At the r²SCAN level, the Zr 3d photoelectron line of ordered PbZr0.5Ti0.5O3 (space group R3m, #160) (reference: zirconium, in space group 194) shows a binding energy with respect to the top of the valence band of 179.47 eV, a shift in binding energy of 0.67 eV, an initial-state shift of -1.26 eV and a core-hole screening contribution to the binding energy shift of 1.93 eV.
At the r²SCAN level, Gd2TiO5 (space group Pnma) (at 300 K) shows a phonon thermal conductivity (κ_ph) of 6.7 W m-1 K-1, a monoisotopic lattice thermal conductivity of 6.7 W m-1 K-1, a lattice thermal conductivity at a grain size of 100 nm of 3.8 W m-1 K-1, a lattice thermal diffusivity (D_lat) of 2.9 mm²/s, an isochoric volumetric heat capacity of 2.34 MJ/(m³ K) and a heat-capacity-weighted anharmonic phonon linewidth as a percentage of frequency of 2.2.